First-principles data

crystal	symmetry	case	theory	total spin moment per cell [Bohr magnetons]	maximum local spin moment [Bohr magnetons]
K2O3Pb	Cmc2_1	Sc_{Pb}, substituted fraction x = 1/6	GGA-PBEsol	1	0.321